- tetragonal PdTa [P4/nmm], Li incorporated on the Pd sublattice, 1 out of 16: optPBE-vdW density of states within about 0.4 eV of the Fermi level 0.730 states/eV per atom
- LaRhP [I41md]: PET-MAD-S 1.6 (machine-learned potential) volume 20.7 Å³ per atom
- hexagonal AlCo$_{6}$Ta [P$\bar{6}$m2], neutral antisite Al on the Co sublattice (site 2 of 2), 24 atoms per supercell: r2SCAN meta-GGA density of states within about 0.4 eV of the Fermi level 0.778 states/eV per atom, spin polarisation near the Fermi level -53.87 %, net spin moment of the cell 17.08 μB, largest spin moment on one atom 1.460 μB
- triclinic ZrGeSSe$_{3}$ [P1]: rev-vdW-DF2 mean distance from Ge to its 6 nearest neighbours 2.674 Å
- tetragonal In$_{6}$YLa [P4/mmm], Tl incorporated on the In sublattice (next to 8 In, 2 La and 2 Y), 1 out of 24: vdW-DF3-opt2 density of states within about 0.4 eV of the Fermi level 0.482 states/eV per atom
- trigonal In$_{2}$Sc$_{3}$YN$_{6}$ [P3m1], neutral antisite Y on the In sublattice (site 1 of 2), 48-atom supercell, elemental reference states: PET-MAD-S 1.6 (machine-learned potential) defect formation energy -3.99 eV
- Ti4TaRu3Al2 [P4mm]: BEEF-vdW (remark: doubtful: it includes the strain energy of another functional's geometry) energy of formation -0.47 eV per atom
- orthorhombic NiRhMo$_{2}$ [Pmmm]: DFT (PBEsol) bulk modulus 279 GPa
- LaTiAlGe2 [I-4m2], (100) surface, 10.2 Å film: r2SCAN meta-GGA mean distance to the nearest neighbour 2.681 Å, distance between the film's outermost nuclei 8.559 Å, shortest distance between two atoms 2.491 Å
- hexagonal In$_{3}$Zr$_{5}$ [P6$_{3}$/mcm], neutral vacant In site, 32 atoms per supercell: DFT (PBEsol) density of states within about 0.4 eV of the Fermi level 1.042 states/eV per atom
- rhombohedral CdRb$_{3}$KP$_{2}$ [R3m]: r2SCAN+D3(BJ) hole mass (harmonic mean over directions) 2.598 m_e
- Zr2Pd3NiAl2 [P3m1]: SOGGA density of states within about 0.2 eV of the Fermi level 0.634 states/eV per atom